{"compound": "C4H10N2S4", "space_group": "P21/c", "system": "+1.5% shear strain between [010] and [001]", "method": "PET-OMat-S+D3(BJ) (machine-learned potential)", "ΔE vs. the undeformed cell [meV per atom]": 0.300, "stress in shear [GPa]": 0.341}